Calculations on Fm-3m NaBr(100) on Pbca PdSe2(001) with r²SCAN+rVV10 with HSE06 band edges yield a valence band discontinuity ΔEv (positive if higher in NaBr) of -1.98 eV. With r²SCAN+rVV10 with HSE06 band edges, we obtain for P-4m2 AlGaAs2(112) [zincblende (110)] on R-3 CaSnO3(10-14) a valence band discontinuity ΔEv (positive if higher in AlGaAs2) of 3.17 eV and a conduction band discontinuity ΔEc (positive if higher in AlGaAs2) of 0.119 eV. Calculations on Fm-3m ZrO2(111) on Pnma SrV2O6(001), fit 3 with r²SCAN+rVV10 with HSE06 band edges yield a valence band discontinuity ΔEv (positive if higher in ZrO2) of 0.688 eV and a conduction band discontinuity ΔEc (positive if higher in ZrO2) of 1.48 eV. Calculations on I41/a CaMoO4(001) on Fd-3m Gd2Ti2O7(100) with r²SCAN+rVV10 with HSE06 band edges (remark: 4f levels left out) yield a valence band discontinuity ΔEv (positive if higher in CaMoO4) of 0.429 eV and a conduction band discontinuity ΔEc (positive if higher in CaMoO4) of 0.757 eV. With r²SCAN+rVV10 with HSE06 band edges, we obtain for Fm-3m PbS(100) on I4/mmm K2UO4(001) a valence band discontinuity ΔEv (positive if higher in PbS) of 1.74 eV and a conduction band discontinuity ΔEc (positive if higher in PbS) of -1.10 eV. With r²SCAN+rVV10 with HSE06 band edges, we obtain for Fm-3m PbTe(100) on Fm-3m CaS(100) a valence band discontinuity ΔEv (positive if higher in PbTe) of 1.13 eV and a conduction band discontinuity ΔEc (positive if higher in PbTe) of -1.88 eV. With r²SCAN+rVV10 with HSE06 band edges, we obtain for P63mc AlN(11-20) on R-3 ZnSnF6(01-12) a valence band discontinuity ΔEv (positive if higher in AlN) of 2.16 eV and a conduction band discontinuity ΔEc (positive if higher in AlN) of 1.47 eV. Calculations on P-3m1 Pr2O3(0001) on I-42d CuInS2(101) with r²SCAN+rVV10 with HSE06 band edges (remark: 4f levels left out) yield a valence band discontinuity ΔEv (positive if higher in Pr2O3) of -1.63 eV and a conduction band discontinuity ΔEc (positive if higher in Pr2O3) of 2.38 eV. With r²SCAN+rVV10 with HSE06 band edges, we obtain for Immm CsO(010) on I4/mcm KInTe2(100) a valence band discontinuity ΔEv (positive if higher in CsO) of 0.845 eV and a conduction band discontinuity ΔEc (positive if higher in CsO) of 2.46 eV. With r²SCAN+rVV10 with HSE06 band edges, we obtain for P63/mmc Li3P(0001) on Fm-3m CeO2(111) a valence band discontinuity ΔEv (positive if higher in Li3P) of 2.38 eV and a conduction band discontinuity ΔEc (positive if higher in Li3P) of 0.183 eV. Calculations on R-3m LiCoO2(10-14) on F-43m InP(110) with r²SCAN+rVV10 with HSE06 band edges yield a valence band discontinuity ΔEv (positive if higher in LiCoO2) of -0.977 eV and a conduction band discontinuity ΔEc (positive if higher in LiCoO2) of 1.89 eV. Calculations on Pm-3m CsBr(110) on Fm-3m MgO(100), coincidence cell 2 with r²SCAN+rVV10 with HSE06 band edges yield a valence band discontinuity ΔEv (positive if higher in CsBr) of 0.00229 eV and a conduction band discontinuity ΔEc (positive if higher in CsBr) of -1.12 eV. With r²SCAN+rVV10 with HSE06 band edges, we obtain for R-3c IrF3(10-14) on F-43m ZnSe(110) a valence band discontinuity ΔEv (positive if higher in IrF3) of 0.204 eV and a conduction band discontinuity ΔEc (positive if higher in IrF3) of 1.09 eV. Calculations on Fm-3m CaO(100) on F-43m BAs(100) with r²SCAN+rVV10 with HSE06 band edges yield a valence band discontinuity ΔEv (positive if higher in CaO) of -3.42 eV and a conduction band discontinuity ΔEc (positive if higher in CaO) of 0.136 eV. With r²SCAN+rVV10 with HSE06 band edges, we obtain for P-4m2 HgCdTe2(001) [zincblende (100)] on Immm Na2PtO2(010) a valence band discontinuity ΔEv (positive if higher in HgCdTe2) of -0.0541 eV and a conduction band discontinuity ΔEc (positive if higher in HgCdTe2) of -2.81 eV. With r²SCAN+rVV10 with HSE06 band edges, we obtain for Pnna SnWO4(010) on P42/mnm SnO2(101) a valence band discontinuity ΔEv (positive if higher in SnWO4) of 2.66 eV and a conduction band discontinuity ΔEc (positive if higher in SnWO4) of 1.59 eV.